- Nb2V4Fe3N3 [C2/c]: DFT-r2SCAN NN V–N separation 1.93 Å, NN Nb–N separation 2.25 Å, shortest Fe–Fe bond length 2.51 Å
- Sr2Pt7GaP3 [I-4m2]: DFT-r2SCAN real part of the dielectric constant at a wavelength of 633 nm -2.5, Im(ε) at 633 nm 20
- CrFe₂GaC [No. 123]: DFT-r2SCAN Vzz(Ga) 3.21 ×10²¹ V/m², Ga quadrupolar asymmetry parameter ηQ 0.11, size of the Ga NMR quadrupolar coupling CQ 13.3 MHz, position of the highest-frequency peak in the gallium NQR spectrum 6.65 MHz, Vzz(C) -0.73 ×10²¹ V/m², C quadrupolar asymmetry parameter ηQ 0.42
- Ra₂Cu₃O₄Br₂ [No. 139]: r2SCAN+U Cu-projected spin moment magnitude from a calculation with spin-orbit coupling 0.62 μ_B, net μ_spin (SOC) 1.00 μB per formula unit
- CsNaCdS₂ [No. 119]: r2SCAN+rVV10 NN Cd–S separation 2.63 Å, NN Na–S separation 2.63 Å, NN Cs–S separation 3.74 Å
- Sc₃RhPd₂ [No. 123]: DFT-r2SCAN width of the hyperbolic region 0.00 eV, average interband contribution to Im(ε) in the 800–2500 nm range 20
- TaVAl [No. 38]: DFT-r2SCAN bulk modulus K 174 GPa
- BaPd2Al [P63/mmc]: DFT-r2SCAN mean atomic volume 23.8 A^3/atom
- LaMn₃Ge₂ [No. 194]: DFT-r2SCAN mean atomic volume 19.2 A^3/atom
- HfNb2Pd [P4mm]: DFT-r2SCAN Im ε_inter at ħω = 3 eV 15, Im ε_inter at ħω = 5 eV 12
- FrGd2CuS4 [Cmcm]: DFT-HSE06 calculated electronic band gap 1.88 eV
- Hf₂PtAl₃ [No. 166]: DFT-r2SCAN N(EF) 0.35 per eV per atom